DFT results

## β-V2O5 (space group P21/m), +1.2% biaxial strain in the (001) plane
r²SCAN+D3(BJ) results
first-shell O bond distance (max.): 1.885 Å
strain perpendicular to the (001) plane: -1.327 %